Simulation summary

We ran r²SCAN+rVV10 on rescaled r²SCAN geometries on the V_C–F complex in cubic vanadium carbide in Fm-3m (remark: not checked against measurements; run without spin, though r2SCAN would give the crystal moments) and found that its log10 of the vacancy concentration per host atom required to trap 50% of the F at 100 °C is -37.7, its log10 of the vacancy concentration per host atom required to trap 50% of the F at 400 °C is -20.7 and its log10 of the vacancy concentration per host atom required to trap 50% of the F at 800 °C is -12.8.
We ran PBEsol on rescaled r²SCAN geometries on the V_Hf–F complex in cubic hafnium carbide in Fm-3m (remark: not checked against measurements; the lone vacancy reconstructs, with host C displaced off the lattice sites) and found that its log10 of the vacancy concentration per host atom required to trap 50% of the F at 100 °C is -69.7, its log10 of the vacancy concentration per host atom required to trap 50% of the F at 400 °C is -38.2 and its log10 of the vacancy concentration per host atom required to trap 50% of the F at 800 °C is -23.6.
We ran r²SCAN+rVV10 on rescaled r²SCAN geometries on F trapped at a vacancy of Ta in TiTaN2 in I41/amd (remark: not checked against measurements; the real crystal is probably full of vacancies, unlike this ideal one; the lone vacancy reconstructs, with one Ti atom moved from its own site to a site of Ta) and found that its log10 of the vacancy concentration per host atom required to trap 50% of the F at 100 °C is -22.6, its log10 of the vacancy concentration per host atom required to trap 50% of the F at 400 °C is -12.5 and its log10 of the vacancy concentration per host atom required to trap 50% of the F at 800 °C is -7.8.